First-principles data

DD-PBE0 on HSE06 geometries predicts that a lithium atom occupying a gallium lattice site next to an iron atom occupying a gallium lattice site in hexagonal gallium mononitride (charge -1, spin 3, about Cs symmetry, nucleus: Li with 3 N at 1.96 to 2.00 Å, part of the defect, 3.21 Å from the atom with the most spin) (remark: a state with opposed spins is lower; not HSE06's ground state) has a ⁷Li isotropic hyperfine coupling constant of -0.05 MHz, a lithium-7 axial hyperfine parameter (A∥ − a_iso)/2 of -0.66 MHz, a nuclear quadrupole coupling constant of lithium-7 of -0.34 MHz and a site spin magnetisation (Voronoi-cell integration) of 0.034 electrons.